Calculated properties

When an O atom (bonded to 1 In, 1 Ga and 1 Zn; 3.76 Å from the defect) at interstitial H (charge +1; as a hydroxyl; nearest metals Ga at 2.4 Å, In at 2.7 Å, Ga at 2.8 Å, Zn at 2.9 Å and Ga at 2.9 Å) in underdense amorphous InGaZnO4 of density 5.53 g/cm³ is calculated with HSE06 on r²SCAN geometries (remark: such values missed their lab check; a learned potential made the glass), the C_Q (e²qQ/h) of ¹⁷O is 4.72 MHz.